{"formula": "Ga2GeI2", "sg": "I-4m2", "xc": "DFT-HSE06", "calculated band gap Eg [eV]": 1.66}